{"formula": "Mo3V8", "sg": "C2/m", "xc": "GGA-PBEsol", "density of states within about 0.4 eV of the Fermi energy [states/eV per atom]": 1.185, "G_Hill [GPa]": 48.84, "Young's modulus E in the Hill approximation [GPa]": 136.3, "ν_H": 0.396, "isotropic aggregate V_P [km/s]": 6.045, "polycrystalline transverse sound velocity [km/s]": 2.510}
{"formula": "AlCo2Si2", "sg": "P-3m1", "case": "point defect Mo_Co, 8.33% Mo", "xc": "PBEsol+DMFT", "largest long-lived d-shell local moment in the paramagnetic state [μB]": 0.163, "highest instantaneous on-site magnetic moment of the d electrons [μB]": 1.689}
{"formula": "BaMnFeAs2", "sg": "I-4m2", "xc": "WC", "density of states within about 0.2 eV of the Fermi energy [states/eV per atom]": 1.046, "spin polarisation of the electronic states near the Fermi level [%]": -31.92, "max. atomic spin moment m_s [μB]": 3.524}
{"formula": "InTe", "sg": "C2/m", "case": "neutral point defect V_Te (site 2 of 3), 36-atom cell, In-rich", "xc": "rVV10", "E_form [eV]": 1.20}
{"formula": "ZrMnSrN3", "case": "thin film exposing the (110) face, about 9 Å thick (on the ordered crystal's own axes), with Ba for the outermost Sr", "xc": "GGA-PBEsol", "VBM depth below vacuum [eV]": 2.68}
{"formula": "RbKMn2Cl6", "sg": "Cmmm", "xc": "BLYP", "ΔH_f [eV/atom]": -1.78}
{"formula": "V9W", "sg": "P21/m", "xc": "HSE06", "remark": "doubtful: it includes the strain energy of another functional's geometry", "ΔH_f [eV/atom]": -0.02}
{"formula": "Ti10CuSb5", "sg": "C2", "xc": "LDA", "density of states within about 0.4 eV of the Fermi energy [states/eV per atom]": 1.000}
{"formula": "TiLi2F6", "sg": "P-31m", "xc": "HSE06", "calculated maximum gap around the Fermi energy [eV]": 6.901, "calculated energy of the lowest unoccupied state relative to the highest occupied state [eV]": 6.901}
{"formula": "Al2Nb2Ti3C3", "sg": "R3m", "case": "neutral point defect V_C (site 2 of 3), 40-atom cell", "xc": "mTASK", "density of states within about 0.4 eV of the Fermi energy [states/eV per atom]": 0.350}
{"formula": "WSb2S", "sg": "C2/m", "xc": "N12", "remark": "doubtful: it includes the strain energy of another functional's geometry", "ΔH_f [eV/atom]": -0.27}
{"formula": "PtV2Se6", "sg": "C2/m", "case": "neutral V interstitial, 27-atom cell, from the pure elements", "xc": "r²SCAN", "remark": "doubtful: it includes the strain energy of another functional's geometry", "E_form [eV]": -1.53}
{"formula": "La2Sr(110)", "sg": "I4/mmm", "case": "13.2 Å film", "xc": "WC", "remark": "doubtful", "density of states within about 0.2 eV of the Fermi energy [states/eV per atom]": 1.624}
{"formula": "TiTaAlC", "sg": "P-6m2", "xc": "HSE06", "density of states within about 0.4 eV of the Fermi energy [states/eV per atom]": 0.252}
{"formula": "SrHgGeSe4", "sg": "Ama2", "case": "P substituting for Se (site 1 of 3), 1 in 16", "xc": "r²SCAN", "net magnetic moment of the simulation cell (spin only) [μB]": 1, "max. atomic spin moment m_s [μB]": 0.399}
{"formula": "InPd2", "sg": "C2/m", "case": "neutral point defect V_Pd (next to 5 In and 7 Pd), 36-atom cell", "xc": "r²SCAN", "density of states within about 0.4 eV of the Fermi energy [states/eV per atom]": 0.318}